Within r²SCAN, SrCaSiO4 in P21/m is found to have a C44 of 27.5 GPa, a C55 of 52.8 GPa, a C66 of 16.9 GPa, a C15 of -32.5 GPa, a C25 of -2.3 GPa and a C35 of -5.1 GPa.
Within r2SCAN+rVV10, C14H32Gd2O28 in P-1 is found to have a C11 of 63.3 GPa, a C12 of 21.0 GPa, a C13 of 22.5 GPa, a C22 of 48.0 GPa, a C23 of 26.2 GPa and a C33 of 76.4 GPa.
MnPd2Pt9 in P4/mmm was studied in r²SCAN, where its C11 equals 305 GPa, its C12 equals 216 GPa, its C13 equals 206 GPa, its C33 equals 305 GPa, its C44 equals 89.7 GPa and its C66 equals 102 GPa.
Within r²SCAN, ScMgCuAg in F-43m is found to have a C11 of 113 GPa, a C12 of 69.5 GPa and a C44 of 49.8 GPa.
Within r²SCAN, LaNiCu2 in P-1 is found to have a C11 of 140 GPa, a C12 of 84.3 GPa, a C13 of 74.0 GPa, a C22 of 125 GPa, a C23 of 53.2 GPa and a C33 of 145 GPa.
Within r2SCAN+U+rVV10, CsKMnBr4 in P21/m (remark: elastically unstable) is found to have a C44 of 5.6 GPa, a C55 of 6.4 GPa, a C66 of -0.9 GPa, a C15 of -8.0 GPa, a C25 of -0.2 GPa and a C35 of 2.8 GPa.
Within r²SCAN, Li16Nb2ON8 in R-3 is found to have a C15 of 21.3 GPa.
Ag2PdRuF8 in P-1 was studied in r²SCAN, where its C11 equals 39.9 GPa, its C12 equals 33.9 GPa, its C13 equals 29.1 GPa, its C22 equals 51.9 GPa, its C23 equals 36.5 GPa and its C33 equals 89.3 GPa.
ScMg4Pt15 in P4/mmm was studied in r²SCAN, where its C11 equals 291 GPa, its C12 equals 166 GPa, its C13 equals 167 GPa, its C33 equals 289 GPa, its C44 equals 114 GPa and its C66 equals 115 GPa.
Within r²SCAN, Ca2ZnSn in P21/m is found to have a C44 of 40.8 GPa, a C55 of 23.6 GPa, a C66 of 39.6 GPa, a C15 of 6.3 GPa, a C25 of -1.4 GPa and a C35 of 4.3 GPa.
Within r²SCAN, La2CoRu2 in Immm is found to have a C11 of 141 GPa, a C12 of 97.9 GPa, a C13 of 65.1 GPa, a C22 of 136 GPa, a C23 of 68.3 GPa and a C33 of 128 GPa.
MgZrNiCu in F-43m was studied in r²SCAN, where its C11 equals 169 GPa, its C12 equals 93.7 GPa and its C44 equals 54.3 GPa.
Ti4Zn5Ga in C2/m was studied in r²SCAN, where its C44 equals 85.6 GPa, its C55 equals 37.6 GPa, its C66 equals 83.5 GPa, its C15 equals 16.2 GPa, its C25 equals 9.9 GPa and its C35 equals -28.5 GPa.
SrCo2SbN in Cmcm was studied in r²SCAN, where its C11 equals 121 GPa, its C12 equals 12.1 GPa, its C13 equals 54.3 GPa, its C22 equals 124 GPa, its C23 equals 35.8 GPa and its C33 equals 148 GPa.
HoSI in Pmmn was studied in r2SCAN+rVV10, where its C11 equals 68.0 GPa, its C12 equals 18.6 GPa, its C13 equals 8.9 GPa, its C22 equals 101 GPa, its C23 equals 13.5 GPa and its C33 equals 16.3 GPa.
Within r2SCAN+U, Mg2FeV3O11 in P-1 is found to have a C11 of 214 GPa, a C12 of 86.6 GPa, a C13 of 102 GPa, a C22 of 229 GPa, a C23 of 71.6 GPa and a C33 of 175 GPa.